Simulation summary

tetragonal NaLi₂CuBr₄ (I4̄2m), magnesium at the lithium position by r2SCAN+rVV10 with HSE06 band edges => number of unpaired spins in charge state +1 0.00, number of unpaired spins in charge state 0 1, number of unpaired spins in charge state -1 0.00
AgZnAsO4 (I-4), Ag on Zn's site by r2SCAN with HSE06 band edges (remark: further charges may be stable) => number of unpaired spins in charge state 0 1, number of unpaired spins in charge state -1 0.00
tetragonal strontium hafnate, cerium at the strontium position by r2SCAN with HSE06 band edges (remark: The perfect crystal gains by a distortion that a defect or a carrier set off in another calculation, so it is probably unstable at 0 K, and these numbers are for the undistorted form) => number of unpaired spins in charge state +2 0.00, number of unpaired spins in charge state +1 1, number of unpaired spins in charge state 0 2
orthorhombic MgB₂C₂ (Cmce), vanadium at the magnesium position, Wyckoff position 8d at (0.15, 0, 0) by r2SCAN with HSE06 band edges => number of unpaired spins in charge state +2 1, number of unpaired spins in charge state +1 2, number of unpaired spins in charge state 0 3, number of unpaired spins in charge state -1 2
AgBi4F13 (I-4), Bi on Ag's site by r2SCAN with HSE06 band edges (remark: further charges may be stable) => number of unpaired spins in charge state +2 0.00, number of unpaired spins in charge state +1 1
triclinic Ba₈Al₁₀O₅(BO₃)₁₂ (P1̄), boron monovacancy, atomic position 2i: 0.07, 0.43, 0.33 by r2SCAN with HSE06 band edges (remark: further charges may be stable) => number of unpaired spins in charge state +1 0.00, number of unpaired spins in charge state -1 0.00, number of unpaired spins in charge state -2 1, number of unpaired spins in charge state -3 0.00
t-zirconium dioxide, interstitial iron by r2SCAN with HSE06 band edges (remark: further charges may be stable) => number of unpaired spins in charge state +4 2, number of unpaired spins in charge state +3 1, number of unpaired spins in charge state +1 3, number of unpaired spins in charge state 0 2
α-Al2O3 (R-3c), interstitial P by r2SCAN with HSE06 band edges => number of unpaired spins in charge state +5 0.00, number of unpaired spins in charge state +4 1, number of unpaired spins in charge state +3 0.00, number of unpaired spins in charge state +1 0.00, number of unpaired spins in charge state -1 0.00, number of unpaired spins in charge state -3 0.00
orthorhombic Sr₂ScGaO₅ (Ima2), nickel at the scandium position by r2SCAN with HSE06 band edges => number of unpaired spins in charge state +1 0.00, number of unpaired spins in charge state 0 1, number of unpaired spins in charge state -1 2
orthorhombic SbO(AsO₄) (P2₁2₁2₁), fluorine at the oxygen position, at (0.08, 0.82, 0.03), Wyckoff 4a by r2SCAN with HSE06 band edges (remark: further charges may be stable) => number of unpaired spins in charge state +1 0.00, number of unpaired spins in charge state 0 1
Ta2Pd3Se8 (Pbam), Mo on Ta's site by r2SCAN with HSE06 band edges => number of unpaired spins in charge state +1 0.00, number of unpaired spins in charge state 0 1
aktashite (Cu₆Hg₃As₄S₁₂), selenium at the arsenic position, site 9b, x/a = 0.17, y/b = 0.12, z/c = 0.99 by r2SCAN with HSE06 band edges (remark: further charges may be stable) => number of unpaired spins in charge state +1 0.00, number of unpaired spins in charge state 0 1, number of unpaired spins in charge state -1 0.00, number of unpaired spins in charge state -3 0.00